DFT results

When CaBe2Ge2-type GdIr$_{2}$Si$_{2}$ (201) is calculated with r2SCAN+rVV10, the surface energy is 2.1 J/m². We ran r2SCAN on the (100) surface of BaSr3Ti4O12 (I4mm) and found that its surface energy is 1.3 J/m². When Pb$_{4}$Zr$_{3}$TiO$_{12}$ (021) (#6) is calculated with r2SCAN, the surface energy is 1.0 J/m². We ran r2SCAN on the (010) surface of SrRh2Ga3 (Cmcm) and found that its surface energy is 1.1 J/m². When the (110) surface of Ca5Ga6O14 (Cmc21) is calculated with r2SCAN, the surface energy is 1.1 J/m². We ran r2SCAN+rVV10 on BaCdSe$_{2}$ (101) (#62) and found that its surface energy is 0.6 J/m². When AgCu$_{2}$SbS$_{4}$ (001) (#121) is calculated with r2SCAN, the surface energy is 0.3 J/m². We ran r2SCAN on the (110) surface of K2PtAs2 (Cmcm) and found that its surface energy is 0.2 J/m². When Sc$_{4}$GeSe$_{2}$ (011) (#63) is calculated with r2SCAN, the surface energy is 0.8 J/m². We ran r2SCAN on Si$_{2}$BP (10$\bar{1}$7) (#160) and found that its surface energy is 1.2 J/m². When La$_{2}$Sn$_{2}$O$_{7}$ (211) (#227) is calculated with r2SCAN (remark: may be polar), the surface energy is 1.8 J/m². We ran r2SCAN+rVV10 on SrGeOSe$_{2}$ (103) (#19) and found that its surface energy is 0.6 J/m².